DFT results

GGA-PBEsol gives PtPd2Mg (P4/mmm) an energy of formation of -0.49 eV/atom. HSE gives cubic MoMnAs (P-43m, #215) (uniaxial strain ∥ [110]: +1.5%, transverse dimensions constant) a density of states within about 0.4 eV of the Fermi level of 0.198 states/eV per atom, an energy relative to the unstrained cell of 3.212 meV/atom and a uniaxial stress, positive in tension of 4.494 GPa. HSE gives orthorhombic SrLaVO4 (Cmmm, #65) (remark: doubtful: it includes the strain energy of another functional's geometry) an energy of formation of -3.12 eV/atom. optPBE-vdW gives tetragonal Au5Ni2 (I4/mmm, #139) (2 GPa) a density of states within about 0.2 eV of the Fermi level of 0.650 states/eV per atom, a spin polarisation near the Fermi level of -41.24 % and a largest spin moment on one atom of 0.383 μB. r²SCAN gives tetragonal Sc5Co4In (P4/mmm, #123) an elastic constant C44 of 61.23 GPa, a largest spin moment on one atom of 1.285 μB, a Poisson's ratio (Hill average) of 0.233, a longitudinal speed of sound in a polycrystal of 5.517 km/s, a transverse speed of sound in a polycrystal of 3.255 km/s and an elastic Debye temperature of 418.0 K. GGA-PBEsol predicts that Ti6CoPt (I4/mmm) (-2% biaxial strain in the (001) plane) has a volume of 15.0 Å³/atom. GGA-PBEsol gives Mn7Sn (Fm-3m) (remark: doubtful) a net moment of 1.00 μB/atom. PET-OMat-S (machine-learned potential) gives B20 CrGe (P2_13, #198) (6 GPa) a volume of 13.1 Å³/atom. HSE predicts that trigonal AuAgCl6 (P312, #149) ((0001) in-plane biaxial strain of +0.75%) has a lattice constant a of 6.296 Å, a lattice constant c of 5.863 Å, a density of 4.271 g/cm³, a mean distance to the nearest neighbour of 2.387 Å, a shortest distance from Cl to its first shell of neighbours of 2.337 Å and a longest distance from Cl to its first shell of neighbours of 2.736 Å. PET-MAD-S 1.6 (machine-learned potential) predicts that monoclinic ordered Zn0.2Cd0.8Se0.4Te0.6 (Cm, #8) has a volume of 31.1 Å³/atom. MACE-MPA-0 (machine-learned potential) gives Zn3In2Se6 (R3) (+0.75% uniaxial strain along [11-20]) a volume of 26.9 Å³/atom. r²SCAN+rVV10 predicts that rhombohedral Mg3La2O6 (R3m, #160) has a volume of 15.2 Å³/atom.